DFT results

With DFT (PBEsol), we obtain for a 2D form of As<sub>2</sub>Se<sub>3</sub> (uniaxially strained by -1.6% along a shortest lattice vector) a lowest ω<sub>opt</sub>(Γ) (< 0 if imaginary) of 22.53 1/cm.
Calculations on monoclinic TiSiO<sub>4</sub> [P2] ((010)-plane biaxial strain: +3%, cell clamped out of plane) with DFT (PBE) (remark: doubtful) yield a direction-averaged hole mass m<sub>h</sub> (harmonic mean) of 2.442 m_0 and an E(ε) − E(0) of 12.03 meV/atom.
Calculations on tetragonal Nb<sub>2</sub>Ta<sub>2</sub>TiN<sub>5</sub> [I4/mmm] with DFT (PBEsol) (remark: doubtful) yield a DOS near E<sub>F</sub> (about ±0.2 eV) of 0.469 states/eV per atom.
Calculations on monoclinic HgCdMg<sub>2</sub>Te<sub>4</sub> [Cm] ((001)-plane biaxial strain: +1.5%, cell clamped out of plane) with mBJ yield a direction-averaged hole mass m<sub>h</sub> (harmonic mean) of 0.372 m_0.